DFT results

monoclinic Mn₅Fe [Cm] by PET-OMat-S (machine-learned potential) -> compression modulus 186 GPa
monoclinic Cu₂ZnSnS₃Se [Cc] by GGA-PBEsol -> average DOS within approximately ±0.4 eV of the Fermi level 0.304 states/eV per atom